{"formula": "A-site-ordered perovskite DyCu3Fe4O12", "xc": "r2SCAN+U", "distance to the next valence band of its spin [eV]": 0.00}
{"formula": "Fr2MnCl6", "sg": "Fm-3m, cubic", "xc": "r2SCAN+U+rVV10", "distance to the next valence band of its spin [eV]": 0.00}
{"formula": "Mg2VO2(BO3)", "sg": "Pbam, orthorhombic", "xc": "r2SCAN+U", "distance to the next valence band of its spin [eV]": 0.00}
{"formula": "Na3Y2MoO6", "sg": "C2/m, monoclinic", "xc": "r2SCAN+U", "distance to the next valence band of its spin [eV]": 0.00}
{"formula": "LiPbPuCl6", "sg": "P-31c, trigonal", "xc": "r2SCAN+rVV10", "distance to the next valence band of its spin [eV]": 0.00, "distance to the valence top of the other spin [eV]": 1.69}
{"formula": "CsAgRhF6", "sg": "P312, trigonal", "xc": "r2SCAN", "distance to the next valence band of its spin [eV]": 0.01}
{"formula": "Na2CoGeO4", "sg": "Pmn21", "xc": "r2SCAN+U", "distance to the next valence band of its spin [eV]": 0.00}
{"formula": "Na2CoSi4O10", "sg": "P-1, triclinic", "xc": "r2SCAN+U", "distance to the next valence band of its spin [eV]": 0.04, "distance to the valence top of the other spin [eV]": 0.28}
{"formula": "Sr2AgF6", "sg": "Cmce", "xc": "r2SCAN", "distance to the next valence band of its spin [eV]": 0.00, "distance to the valence top of the other spin [eV]": 0.62}
{"formula": "Li4GaRuO6", "sg": "C2, monoclinic", "xc": "r2SCAN", "distance to the next valence band of its spin [eV]": 0.09}
{"formula": "K3Ni2F7", "sg": "I4/mmm", "xc": "r2SCAN+U", "distance to the next valence band of its spin [eV]": 0.00}
{"formula": "Na2AgSrF8", "sg": "P-1, triclinic", "xc": "r2SCAN", "distance to the next valence band of its spin [eV]": 0.37}
{"formula": "PbMgMn2Cl8", "sg": "P2/m, monoclinic", "xc": "r2SCAN+U+rVV10", "distance to the next valence band of its spin [eV]": 0.06}
{"formula": "Cs2UI6", "sg": "Fm-3m", "xc": "r2SCAN+U", "distance to the next valence band of its spin [eV]": 0.00}
{"formula": "BaPdNp2S4", "sg": "Cmcm", "xc": "r2SCAN", "distance to the next valence band of its spin [eV]": 0.18}
{"formula": "Cu6MoO8", "sg": "Pm-3, cubic", "xc": "r2SCAN+U", "distance to the next valence band of its spin [eV]": 0.10}
{"formula": "MgIrNbO6", "sg": "P42nm", "xc": "r2SCAN", "distance to the next valence band of its spin [eV]": 0.00}
{"formula": "Ra2NbMoO6", "sg": "Fm-3m, cubic", "xc": "r2SCAN+U", "distance to the next valence band of its spin [eV]": 0.40}
{"formula": "SrMn3(CO3)4", "sg": "R32", "xc": "r2SCAN+U", "distance to the next valence band of its spin [eV]": 0.01}
{"formula": "NaFe(PO4)F", "sg": "Pbcn, orthorhombic", "xc": "r2SCAN+U", "distance to the next valence band of its spin [eV]": 0.00}
{"formula": "LiBaPuO5", "sg": "C2/c, monoclinic", "xc": "r2SCAN", "distance to the next valence band of its spin [eV]": 0.20}
{"formula": "K3LiNp2O6", "sg": "C2/m", "xc": "r2SCAN", "distance to the next valence band of its spin [eV]": 0.00}
{"formula": "Cs2LiMnCl6", "sg": "C2/m, monoclinic", "xc": "r2SCAN+U+rVV10", "distance to the next valence band of its spin [eV]": 0.65, "distance to the valence top of the other spin [eV]": 0.66}
{"formula": "Os2OF8", "sg": "C2/m, monoclinic", "xc": "r2SCAN+rVV10", "distance to the next valence band of its spin [eV]": 0.00}